Simulation summary

NV⁻ in (+0.1, +0.1, 0)%-strained diamond with a back-site Si impurity and ¹³C and ²⁹Si isotope fractions of 0.65% and 6% respectively by r²SCAN broken-symmetry total energies -> singlet–triplet splitting E(singlet) − E(triplet) 0.25 eV
OV (q = 0) in 3C-SiC with strain components (−1%, −1%, 0%) and isotope fractions of 1.13% C-13 and 0.5% Si-29 by r²SCAN broken-symmetry total energies -> singlet–triplet splitting E(singlet) − E(triplet) 0.20 eV
neutral OV center in 3C-SiC with a back C atom under (+2, +2, −2)% strain by r²SCAN with broken-symmetry determinants -> singlet–triplet splitting E(singlet) − E(triplet) 0.10 eV